First-principles data

A neutral Ga vacancy in InGaAl4As6 in P3m1 (48-atom cell, from the pure elements) was studied in r²SCAN (remark: doubtful), where its defect formation energy equals 3.74 eV.
A neutral vacant hafnium site (site 2 of 2) in AlC₃Hf₂Ta in R3m (28-atom supercell, elemental reference states) was studied in GGA-PBEsol, where its defect formation energy equals 7.76 eV.
Neutral copper on the yttrium site in CuSiY in P-6m2 (36-atom supercell, elemental reference states) was studied in BEEF-vdW (remark: doubtful: it includes the strain energy of another functional's geometry), where its defect formation energy equals 3.58 eV.
Within r²SCAN, a neutral Zr interstitial in YZrZn in Cmcm (36-atom cell, from the pure elements) is found to have a defect formation energy of 2.83 eV.
Within HSE, a neutral Ni-on-Pt antisite (next to 4 Fe, 4 Ni and 4 Pt) in Fe2Pt3Ni3 in F222 (32-atom cell, from the pure elements) (remark: doubtful: it includes the strain energy of another functional's geometry) is found to have a defect formation energy of 0.37 eV.
Within DFT-LDA, a neutral vacant phosphorus site (site 2 of 3) in Al₂In₆N₅P₃ in Cm (32-atom supercell, elemental reference states) (remark: doubtful: it includes the strain energy of another functional's geometry) is found to have a defect formation energy of 1.36 eV.
Within MACE-MPA-0 (machine-learned potential), neutral cobalt on the aluminum site in Al₂Co₂IrPtTi₂ in P-4m2 (32-atom supercell, elemental reference states) (remark: doubtful: it relaxed to a cell whose proportions differ from the given one's by over 8%) is found to have a defect formation energy of 1.79 eV.
Within r²SCAN, a neutral O vacancy (next to 1 Co and 2 Rh) in IrRh2CoO8 in Cmmm (24-atom cell, from the pure elements) (remark: doubtful: it includes the strain energy of another functional's geometry) is found to have a defect formation energy of 2.84 eV.
A neutral Tl vacancy in TlGeI3 in Pnma (40-atom cell, from the pure elements) was studied in r²SCAN, where its defect formation energy equals 1.87 eV.
Within HSE, neutral interstitial iridium in IrY₈Zn₂ in P-1 (33-atom supercell, elemental reference states) (remark: doubtful: it includes the strain energy of another functional's geometry) is found to have a defect formation energy of -1.34 eV.
Within HSE, a neutral vacant tantalum site (next to 7 Ru and 5 Si) in RuSiTa in P2₁/m (36-atom supercell, elemental reference states) (remark: doubtful: it includes the strain energy of another functional's geometry) is found to have a defect formation energy of 3.59 eV.
Within MACE-MPA-0 (machine-learned potential), a neutral vacant cadmium site (next to 3 S and 1 Te) in Cd₃Mg₃S₄Te₂ in P3m1 (48-atom supercell, elemental reference states) is found to have a defect formation energy of 2.12 eV.
Within GGA-PBEsol, a neutral vacant arsenic site in AsP₂Rb₂ in Fmmm (30-atom supercell, elemental reference states) is found to have a defect formation energy of 1.63 eV.
Within r²SCAN+SOC, a neutral vacant nitrogen site (next to 6 Nb) in C₂N₄Nb₅W in Imm2 (24-atom supercell, elemental reference states) (remark: doubtful: it includes the strain energy of another functional's geometry) is found to have a defect formation energy of 4.11 eV.
Within GGA-PBEsol, a neutral vacant selenium site (next to 1 Cd and 3 Hg) in BeCdHg₆Se₈ in P-42m (32-atom supercell, elemental reference states) is found to have a defect formation energy of 1.78 eV.
Within HSE, a neutral vacant titanium site (site 2 of 3) in C₄MoTi₇ in R3m (24-atom supercell, elemental reference states) (remark: doubtful: it includes the strain energy of another functional's geometry) is found to have a defect formation energy of 4.45 eV.